Computed values

HSE06+D3(BJ) gives NaCdI3 (C2/m) (at the lattice parameters of AgCdI3) a computed direct gap E_g,dir of 3.306 eV. PBEsol+D3(BJ) gives ordered AlP0.25As0.75 (P-4m2) (ε_biax = +2% in the (001) plane) an atomic volume of 22.1 Å^3/atom. SCAN predicts that MgCu2Zn4 (I4/mmm) has a density of states N(E) averaged over approximately E_F ± 0.2 eV of 0.296 states/eV per atom. DFT (r2SCAN) gives W2AlRh (Pmm2) a density of states N(E) averaged over approximately E_F ± 0.2 eV of 0.485 states/eV per atom, a Fermi velocity averaged over the Fermi surface of 4.344 10⁵ m/s, a directionally averaged bare plasma frequency of 4.679 eV and a directionally averaged resistivity–mean free path product of 12.19 10⁻¹⁶ Ω m². PET-OMAD-S (machine-learned potential) predicts that Pt2AgCu5 (I4/mmm) has an elastic constant C44 of 89.76 GPa, a Voigt-Reuss-Hill Poisson ratio ν_VRH of 0.353, a longitudinal wave velocity of the polycrystalline aggregate of 4.307 km/s, an isotropic aggregate V_S of 2.053 km/s and a Debye temperature from elastic wave velocities of 292.5 K. optB88-vdW gives MgCu2SiS2Te2 (C2) a formation energy of -0.50 eV/atom. DFT (PBEsol) gives Cd6S5Se (P3m1) a harmonic mean of the directional hole effective masses of 0.333 m_e, a VRH shear modulus G of 17.15 GPa, a Young's modulus (Voigt–Reuss–Hill average) of 46.95 GPa, an elastic constant C11 of 84.14 GPa and an elastic constant C12 of 51.17 GPa. MACE-MPA-0 (machine-learned potential) predicts that AgNi2VS4 (P-42m) (-1.2% strain applied along the [110] axis) has a wavenumber of the lowest-lying optical phonon at the Brillouin zone centre (negative if imaginary) of 45.36 cm^-1. rigid-ion Morse (force field) gives SrZnO2 (R-3m) (+1.2% biaxial strain in the (0001) plane) (remark: doubtful: it relaxed to a cell whose proportions differ from the given one's by over 8%) a total energy per atom referenced to zero strain of 1.094 meV/atom and a mean in-plane stress σ_∥ (positive = tensile) of 0.734 GPa. DFT (PBEsol) predicts that V5Pd (Cmmm) (under 3 GPa pressure) (remark: without LO-TO splitting) has a highest-frequency Γ mode without LO–TO splitting of 298 cm^-1. r2SCAN+D3(BJ) gives ordered NaMg0.5Zn0.5Sb0.75As0.25 (Fmm2) a computed VBM–CBM gap of 1.01 eV. hybrid DFT (HSE06) gives MnAlF5 (Immm) a largest atomic spin magnetic moment of 4.403 Bohr magnetons. Experimentally, MnAlF5 (phase not stated) has an ordered moment of 4.05 μB (for Mn, 1.2 K). DFT (r2SCAN) gives MnSc2O (R3m) a formation energy of -1.54 eV/atom. rVV10 predicts that Ta2AgCl12 (P-1) has an atomic volume of 25.3 Å^3/atom. r2SCAN+D3(BJ) gives ZrSn2S4Se2 (P3m1) (+3% uniaxial strain along [11-20], other dimensions held) a wavenumber of the lowest-lying optical phonon at the Brillouin zone centre (negative if imaginary) of 19.75 cm^-1. hybrid DFT (HSE06) predicts that TiSnS2Te2 (C2) has an atomic volume of 40.0 Å^3/atom. GLLB-SC gives BaMgAsH (P3m1) a harmonic mean of the directional hole effective masses of 0.727 m_e. DFT (r2SCAN) predicts that Ta2CrCo (Fm-3m) (remark: without LO-TO splitting) has a highest-frequency Γ mode without LO–TO splitting of 273 cm^-1. DFT (r2SCAN) gives Ta6NiPt3 (Amm2) (+1.5% biaxial strain in the (100) plane) an atomic volume of 16.8 Å^3/atom. hybrid DFT (HSE06) gives Ta2V3Ge (R-3m) an atomic volume of 14.9 Å^3/atom. optB86b-vdW+U gives BeZn5Se6 (P3m1) an average electron effective mass of 0.13 m_e. DFT (r2SCAN) gives AlSn3Cu2 (Fmm2) (-1.2% strain applied along the [010] axis) a first-shell Sn bond distance (max.) of 3.513 Å and a mean ε_trans of 0.379 %. DFT (r2SCAN) gives ordered SmAgZn0.5Hg0.5Ga2 (C222) a formation energy of -0.43 eV/atom. DFT (PBEsol) predicts that Ti5VC3 (P31m) has a density of states N(E) averaged over approximately E_F ± 0.2 eV of 1.013 states/eV per atom. LDA (VWN) predicts that RhAl3 (Pm-3m) has a density of states N(E) averaged over approximately E_F ± 0.2 eV of 0.306 states/eV per atom and a Fermi velocity averaged over the Fermi surface of 6.485 10⁵ m/s. hybrid DFT (HSE06) predicts that CaNiLiGa (R3m) (at the lattice parameters of SrNiLiGa) has a wavenumber of the lowest-lying optical phonon at the Brillouin zone centre (negative if imaginary) of 108.5 cm^-1. DFT (PBEsol) predicts that LiNbPtCd (F-43m) has a formation energy of -0.34 eV/atom. hybrid DFT (HSE06) gives La2AgAl7 (P4mm) (remark: doubtful: the average over energy may be far from the value at the Fermi level itself, and can even change the other way) a density of states N(E) averaged over approximately E_F ± 0.2 eV of 0.291 states/eV per atom. BEEF-vdW gives Ag2Cu3Al2 (C2/m) a density of states N(E) averaged over approximately E_F ± 0.4 eV of 0.263 states/eV per atom. MACE-MPA-0 (machine-learned potential) gives Mn3HgTe4 (R3m) (remark: not the ground state) a wavenumber of the lowest-lying optical phonon at the Brillouin zone centre (negative if imaginary) of 24.43 cm^-1. DFT (r2SCAN) gives SrPd2P2 (I4/mmm) a formation energy of -0.91 eV/atom. PET-OMat-S+D3(BJ) (machine-learned potential) gives Li2Ba2SbAs (P-6m2) an elastic constant C44 of 30.33 GPa, a Voigt-Reuss-Hill Poisson ratio ν_VRH of 0.201, a longitudinal wave velocity of the polycrystalline aggregate of 3.859 km/s, an isotropic aggregate V_S of 2.361 km/s and a Debye temperature from elastic wave velocities of 253.8 K.